Computed values

At the HSE06 (partly with r2SCAN force constants) + T-matrix and Boltzmann transport level, an Au atom occupying a Si lattice site in zinc-blende silicon carbide (neutral, 3 unpaired electrons, 1e20 defects/cm³) (remark: the same calculation in r2SCAN missed its lab check; leaves out scattering by the defect's spin or reorientation; from a small supercell, whose images affect the defect strongly) shows a ⟨τph-def⁻¹⟩ at 2 THz of 8.2 ns⁻¹, a ⟨τph-def⁻¹⟩ at 3 THz of 1200 ns⁻¹, a ⟨τph-def⁻¹⟩ at 4 THz of 83 ns⁻¹, a ⟨τph-def⁻¹⟩ at 6 THz of 39 ns⁻¹, a ⟨τph-def⁻¹⟩ at 8 THz of 66 ns⁻¹ and a ⟨τph-def⁻¹⟩ at 12 THz of 99 ns⁻¹. At the r2SCAN + T-matrix and Boltzmann transport level, Ce on a lattice site in diamond (carbon) (charge +2, no free-carrier scattering, 1e20 defects/cm³) (remark: this method missed its lab check on dopants that give free carriers) shows a ⟨τph-def⁻¹⟩ at 4 THz of 24 ns⁻¹, a ⟨τph-def⁻¹⟩ at 6 THz of 270 ns⁻¹, a ⟨τph-def⁻¹⟩ at 8 THz of 320 ns⁻¹, a ⟨τph-def⁻¹⟩ at 12 THz of 78 ns⁻¹, a ⟨τph-def⁻¹⟩ at 16 THz of 150 ns⁻¹ and a ⟨τph-def⁻¹⟩ at 24 THz of 170 ns⁻¹. At the HSE06 (partly with r2SCAN force constants) + T-matrix and Boltzmann transport level, a Cr atom occupying a B lattice site in zinc-blende boron phosphide (neutral, 3 unpaired electrons, 1e20 defects/cm³) (remark: the same calculation in r2SCAN missed its lab check; leaves out scattering by the defect's spin or reorientation; rough, as its electronic state depends on the k-points; rough, as an atom is too loosely held to be harmonic) shows a ⟨τph-def⁻¹⟩ at 1.5 THz of 44 ns⁻¹, a ⟨τph-def⁻¹⟩ at 2 THz of 22 ns⁻¹, a ⟨τph-def⁻¹⟩ at 3 THz of 19 ns⁻¹, a ⟨τph-def⁻¹⟩ at 4 THz of 130 ns⁻¹, a ⟨τph-def⁻¹⟩ at 6 THz of 190 ns⁻¹ and a ⟨τph-def⁻¹⟩ at 8 THz of 180 ns⁻¹. At the r2SCAN + T-matrix and Boltzmann transport level, an As atom occupying an O lattice site in monoclinic gallium oxide (threefold (two tetrahedral Ga neighbors) O site, charge +1, no free-carrier scattering, 1e20 defects/cm³) (remark: this method missed its lab check on dopants that give free carriers; the defect's scattering is probably a little low; the longest shear waves are probably too slow) shows a ⟨τph-def⁻¹⟩ at 1 THz of 0.48 ns⁻¹. At the r2SCAN + T-matrix and Boltzmann transport level, V on Al's site in α-Al2O3 (R-3c) (charge -1, 3 unpaired electrons, no free-carrier scattering, 1e20 defects/cm³) (remark: this method missed its lab check on dopants that give free carriers; the defect's scattering is probably a little low; leaves out scattering by the defect's spin or reorientation) shows a ⟨τph-def⁻¹⟩ at 2 THz of 0.24 ns⁻¹, a ⟨τph-def⁻¹⟩ at 3 THz of 1.4 ns⁻¹, a ⟨τph-def⁻¹⟩ at 4 THz of 5.3 ns⁻¹, a ⟨τph-def⁻¹⟩ at 6 THz of 55 ns⁻¹, a ⟨τph-def⁻¹⟩ at 8 THz of 91 ns⁻¹ and a ⟨τph-def⁻¹⟩ at 12 THz of 100 ns⁻¹. According to HSE06 (partly with r2SCAN force constants) + T-matrix and Boltzmann transport, an Er atom occupying a Ga lattice site in zinc-blende gallium arsenide (F-43m) (neutral, 1e20 defects/cm³) (remark: the same calculation in r2SCAN missed its lab check; from a small supercell, whose images affect the defect strongly) has a ⟨τph-def⁻¹⟩ at 0.5 THz of 0.15 ns⁻¹, a ⟨τph-def⁻¹⟩ at 1 THz of 5.8 ns⁻¹, a ⟨τph-def⁻¹⟩ at 1.5 THz of 200 ns⁻¹, a ⟨τph-def⁻¹⟩ at 2 THz of 97 ns⁻¹, a ⟨τph-def⁻¹⟩ at 3 THz of 54 ns⁻¹ and a ⟨τph-def⁻¹⟩ at 4 THz of 6.6 ns⁻¹. At the HSE06 (partly with r2SCAN force constants) + T-matrix and Boltzmann transport level, Li at an interstitial site in rock-salt magnesium oxide (charge +1, no free-carrier scattering, 1e20 defects/cm³) (remark: the same calculation in r2SCAN missed its lab check on dopants that give free carriers; the defect's scattering is probably a little low) shows a ⟨τph-def⁻¹⟩ at 2 THz of 3.6 ns⁻¹, a ⟨τph-def⁻¹⟩ at 3 THz of 21 ns⁻¹, a ⟨τph-def⁻¹⟩ at 4 THz of 62 ns⁻¹, a ⟨τph-def⁻¹⟩ at 6 THz of 120 ns⁻¹, a ⟨τph-def⁻¹⟩ at 8 THz of 140 ns⁻¹ and a ⟨τph-def⁻¹⟩ at 12 THz of 190 ns⁻¹. At the r2SCAN + T-matrix and Boltzmann transport level, interstitial Na in zinc-blende GeSi (F-43m) (ordered model, charge +1, no free-carrier scattering, 1e20 defects/cm³) (remark: this method missed its lab check on dopants that give free carriers; the real, disordered material conducts heat much less well) shows a ⟨τph-def⁻¹⟩ at 0.5 THz of 0.0037 ns⁻¹, a ⟨τph-def⁻¹⟩ at 1 THz of 0.065 ns⁻¹, a ⟨τph-def⁻¹⟩ at 1.5 THz of 0.39 ns⁻¹, a ⟨τph-def⁻¹⟩ at 2 THz of 1.7 ns⁻¹, a ⟨τph-def⁻¹⟩ at 3 THz of 32 ns⁻¹ and a ⟨τph-def⁻¹⟩ at 4 THz of 67 ns⁻¹. According to HSE06 (partly with r2SCAN force constants) + T-matrix and Boltzmann transport, a Ge atom occupying a Zn lattice site in B4 zinc oxide (charge +2, no free-carrier scattering, 1e20 defects/cm³) (remark: the same calculation in r2SCAN missed its lab check on dopants that give free carriers; the defect's scattering is probably a little low; the longest shear waves are probably too slow) has a ⟨τph-def⁻¹⟩ at 0.5 THz of 0.010 ns⁻¹ and a ⟨τph-def⁻¹⟩ at 1 THz of 0.19 ns⁻¹. According to PBEsol (partly with r2SCAN force constants) + T-matrix and Boltzmann transport, a Ge atom occupying an In lattice site in indium gallium zinc oxide (ZnInGaO4) (R3m) (ordered model, charge +1, no free-carrier scattering, 1e20 defects/cm³) (remark: the same calculation in r2SCAN missed its lab check on dopants that give free carriers; the defect's scattering is probably a little low; the real, disordered material conducts heat much less well) has a ⟨τph-def⁻¹⟩ at 0.5 THz of 0.0089 ns⁻¹, a ⟨τph-def⁻¹⟩ at 1 THz of 0.13 ns⁻¹, a ⟨τph-def⁻¹⟩ at 1.5 THz of 0.63 ns⁻¹, a ⟨τph-def⁻¹⟩ at 2 THz of 1.6 ns⁻¹, a ⟨τph-def⁻¹⟩ at 3 THz of 19 ns⁻¹ and a ⟨τph-def⁻¹⟩ at 4 THz of 53 ns⁻¹. At the r2SCAN + T-matrix and Boltzmann transport level, Fe on Al's site in wurtzite AlN (P63mc) (neutral, 5 unpaired electrons, 1e20 defects/cm³) (remark: this method missed its lab check; leaves out scattering by the defect's spin or reorientation) shows a ⟨τph-def⁻¹⟩ at 2 THz of 0.24 ns⁻¹, a ⟨τph-def⁻¹⟩ at 3 THz of 1.6 ns⁻¹, a ⟨τph-def⁻¹⟩ at 4 THz of 8.3 ns⁻¹, a ⟨τph-def⁻¹⟩ at 6 THz of 160 ns⁻¹, a ⟨τph-def⁻¹⟩ at 8 THz of 67 ns⁻¹ and a ⟨τph-def⁻¹⟩ at 12 THz of 62 ns⁻¹.